1. stannite CuZn2GaSe4 (I-42m): r²SCAN lattice thermal conductivity along a at 300 K by the Boltzmann equation in r2SCAN 9.21 W/(m K), lattice thermal conductivity along b at 300 K by the Boltzmann equation in r2SCAN 9.21 W/(m K), lattice thermal conductivity along c at 300 K by the Boltzmann equation in r2SCAN 10.00 W/(m K), free path beyond which half of the heat is carried at 300 K by the Boltzmann equation in r2SCAN 147.3 nm, mean lattice thermal conductivity with one isotope of each element at 300 K by the Boltzmann equation in r2SCAN 9.64 W/(m K), share of the heat-carrying phonons' scattering that is by four-phonon collisions at 300 K by the Boltzmann equation in r2SCAN 13.4 %
2. hexagonal ScRu6P4 (P-6m2): r²SCAN, from the Fermi surface mean plasma frequency 3.06 eV
3. monoclinic ordered In0.75Ga0.25N (Cm): r²SCAN electronic permittivity by r2SCAN 8.22
4. DyPdZn (P-62m): r²SCAN phonon-limited resistivity at 300 K 53.8 μΩ cm